Hg2VO7As [Cm] was studied in HSE06, where its calculated electronic band gap equals 3.00 eV.
the barium silver fluoride BaAg3F6 [Cmmm] was studied in HSE06, where its calculated electronic band gap equals 1.42 eV.
Within HSE06, CaXe4F20As2 [P2_1] is found to have a calculated electronic band gap of 4.77 eV.
Mg6ZnGa [Amm2] was studied in r2SCAN, where its calculated electronic band gap equals 0.00 eV.